Relaxed structures from a DFT study of Hg on Ga's site in InGaAs2 (P-4m2); In and Ga in alternate (001) planes (the real alloy is mostly random)

They can include metastable forms, forms that only their symmetry keeps from distorting, and reference structures, such as a clean host or a free molecule. Many lattices were held, and may come from another functional. Learned potentials proposed many of the starting structures, and made any amorphous part.

A supercell with the defect (108 As, 53 Ga, 1 Hg and 54 In atoms, charge -1), relaxed in r2SCAN:
216
Lattice="12.459 -12.459 0 12.459 12.459 0 0 0 17.7673" pbc="T T T"
In 12.461 -8.306 0
In 8.306 -4.15 0
In 12.46 -4.154 0.004
In 16.611 -4.154 0.004
In 4.152 -4.148 0.003
In 0.002 0.004 0
In 4.151 0.004 -0.001
In 12.457 0.001 0
In 16.612 0.002 0
In 4.152 4.152 0
In 12.458 4.156 0
In 16.612 4.157 0
In 8.307 8.307 0.001
In 12.461 8.31 0.004
As 12.46 -10.381 1.612
As 8.297 -6.225 1.6
As 12.46 -6.23 1.611
As 16.612 -6.23 1.611
As 4.152 -2.073 1.61
As 8.314 -2.076 1.6
As 12.46 -2.075 1.609
As 16.61 -2.075 1.609
As 20.757 -2.076 1.599
As 4.151 2.077 1.613
As 8.31 2.077 1.604
As 12.46 2.079 1.607
As 16.61 2.079 1.607
As 20.76 2.079 1.603
As 8.317 6.233 1.6
As 12.462 6.232 1.609
As 16.61 6.233 1.609
As 12.461 10.386 1.611
Ga 10.372 -6.228 2.948
Ga 6.24 -2.085 2.95
Ga 6.242 6.231 2.948
Ga 10.373 10.374 2.949
Ga 14.536 -6.244 2.971
Ga 2.077 -2.069 2.973
Ga 10.384 -2.081 2.96
Ga 14.535 -2.085 2.962
Ga 18.686 -2.081 2.959
Ga 2.076 2.074 2.977
Ga 6.234 2.071 2.959
Ga 10.383 2.072 2.959
Ga 14.535 2.072 2.96
Ga 18.687 2.073 2.958
Ga 22.836 2.072 2.958
Ga 10.387 6.226 2.961
Ga 14.536 6.23 2.964
Ga 18.686 6.227 2.96
As 10.366 -8.294 4.292
As 14.535 -8.311 4.335
As 6.229 -4.157 4.313
As 10.383 -4.155 4.312
As 14.535 -4.159 4.317
As 18.688 -4.154 4.311
As 2.076 0 4.335
As 6.244 -0.018 4.295
As 10.384 -0.004 4.31
As 14.535 -0.005 4.312
As 18.686 -0.003 4.309
As 22.827 -0.017 4.294
As 10.386 4.15 4.311
As 6.246 4.165 4.292
As 14.536 4.15 4.312
As 18.686 4.151 4.31
As 10.384 8.303 4.312
As 14.536 8.306 4.319
In 8.305 -8.304 5.918
In 12.427 -8.31 5.915
In 8.307 -4.151 5.923
In 12.458 -4.161 5.929
In 16.614 -4.16 5.928
In 20.765 -4.15 5.921
In 4.155 -4.142 5.929
In 4.182 0.007 5.917
In 8.307 0.001 5.919
In 12.458 -0.001 5.919
In 16.613 0 5.918
In 20.763 0.003 5.917
In 24.888 0.009 5.917
In 4.185 4.15 5.914
In 8.308 4.154 5.918
In 12.459 4.156 5.92
In 16.613 4.156 5.92
In 12.458 8.318 5.93
As 12.33 -10.379 7.471
As 8.308 -6.228 7.532
As 12.467 -6.231 7.535
As 16.606 -6.231 7.534
As 4.147 -2.072 7.536
As 8.306 -2.074 7.532
As 12.46 -2.073 7.529
As 16.611 -2.072 7.528
As 20.765 -2.073 7.531
As 4.28 2.08 7.469
As 8.357 2.078 7.525
As 12.474 2.077 7.525
As 16.597 2.078 7.525
As 20.712 2.078 7.525
As 8.306 6.232 7.53
As 12.461 6.229 7.528
As 16.613 6.228 7.529
As 12.464 10.388 7.535
Ga 6.273 2.073 8.847
Ga 22.795 2.071 8.848
Ga 10.39 -6.24 8.884
Ga 14.537 -6.187 8.916
Ga 6.224 -2.074 8.885
Ga 10.384 -2.08 8.884
Ga 14.536 -2.052 8.886
Ga 18.687 -2.079 8.883
Hg 2.077 2.078 8.895
Ga 10.41 2.072 8.881
Ga 14.535 2.072 8.884
Ga 18.66 2.072 8.882
Ga 6.224 6.22 8.882
Ga 10.384 6.225 8.882
Ga 14.536 6.199 8.885
Ga 18.688 6.224 8.884
Ga 14.535 10.337 8.915
Ga 10.387 10.384 8.883
As 10.383 -8.318 10.232
As 6.229 -4.156 10.237
As 10.384 -4.157 10.237
As 18.688 -4.156 10.236
As 14.536 -4.104 10.244
As 6.226 0.005 10.232
As 10.385 -0.003 10.239
As 14.535 0.012 10.244
As 18.684 -0.003 10.24
As 22.842 0.003 10.233
As 6.228 4.143 10.231
As 10.386 4.149 10.238
As 14.536 4.136 10.242
As 18.685 4.149 10.24
As 10.383 8.303 10.236
As 14.535 8.254 10.241
As 14.536 -8.173 10.306
As 2.075 -0.133 10.303
In 8.314 -8.303 11.839
In 4.152 -4.152 11.847
In 8.307 -4.151 11.845
In 12.46 -4.15 11.849
In 16.613 -4.149 11.85
In 8.297 0.001 11.838
In 12.457 0.001 11.849
In 20.773 0 11.839
In 8.298 4.157 11.836
In 12.457 4.156 11.847
In 16.613 4.155 11.848
In 8.306 8.308 11.846
In 12.459 8.307 11.847
In 12.46 -8.273 11.853
In 16.611 -8.273 11.853
In 4.148 -0.029 11.851
In 16.613 0.001 11.85
In 12.46 12.43 11.853
As 12.46 -10.381 13.434
As 4.15 2.078 13.433
As 8.303 2.08 13.449
As 8.306 -6.229 13.456
As 12.445 -6.212 13.476
As 16.628 -6.211 13.476
As 4.168 -2.09 13.475
As 8.307 -2.074 13.455
As 12.459 -2.073 13.458
As 16.612 -2.074 13.459
As 20.764 -2.075 13.457
As 12.457 2.079 13.455
As 16.612 2.078 13.457
As 20.766 2.079 13.451
As 8.307 6.23 13.456
As 12.459 6.23 13.457
As 16.612 6.23 13.457
As 12.443 10.368 13.475
Ga 10.391 -10.386 14.796
Ga 10.378 -6.221 14.819
Ga 14.537 -6.229 14.809
Ga 6.235 -2.091 14.817
Ga 10.382 -2.077 14.807
Ga 14.535 -2.079 14.81
Ga 18.689 -2.078 14.809
Ga 2.076 2.073 14.79
Ga 6.219 2.073 14.794
Ga 10.378 2.073 14.803
Ga 14.534 2.074 14.807
Ga 18.691 2.073 14.804
Ga 6.236 6.237 14.819
Ga 10.383 6.224 14.806
Ga 14.536 6.226 14.807
Ga 18.689 6.224 14.806
Ga 10.376 10.368 14.819
Ga 14.535 10.375 14.807
As 10.384 -8.309 16.158
As 14.536 -8.311 16.156
As 6.232 -4.164 16.168
As 14.536 -4.153 16.165
As 10.381 -4.147 16.169
As 18.691 -4.148 16.17
As 2.076 0 16.155
As 6.227 -0.002 16.157
As 10.381 0 16.158
As 14.534 -0.001 16.162
As 18.687 -0.001 16.159
As 22.843 -0.003 16.158
As 6.229 4.148 16.157
As 10.382 4.148 16.158
As 18.688 4.149 16.159
As 14.535 4.15 16.16
As 10.381 8.294 16.168
As 14.536 8.3 16.163
In 8.308 -8.305 17.763
In 8.303 0.003 17.763
In 20.767 0.003 17.763
In 8.304 4.153 17.764
